Calculated properties

| compound | theory | remark | segregation energy from the same defect in bulk CuAl2 (negative if bound) [eV] |
|---|---|---|---|
| diffusion of the pair of substitutional S and a vacancy on Cu sites along the (101)[010] symmetric tilt grain boundary in θ-CuAl2 | RPBE | not checked against measurements; the defect's lowest form includes an antisite, and might come apart; a lower structure of the clean boundary exists | -0.71 |